Within LAK, BiNa2SbO4 (P1, #1) (remark: doubtful: it includes the strain energy of another functional's geometry) is found to have a total energy minus that of the C2 configuration in which 100% of pairs are unlike of 8.663 meV per atom.
V2CdZnO7 (C2/m, #12) (C2 order with 67% unlike pairs) was studied in r2SCAN (remark: doubtful: it includes the strain energy of another functional's geometry), where its total energy minus that of the C2 configuration in which 100% of pairs are unlike equals -2.594 meV per atom.
Within PBEsol, ZnMgAs2O7 (C2, #5) (C2 order with 33% unlike pairs) (remark: doubtful: the cells may differ in a second way, such as a distortion that only some of them made, so their differences needn't come from the stated change) is found to have a total energy minus that of the C2 configuration in which 100% of pairs are unlike of -2.569 meV per atom.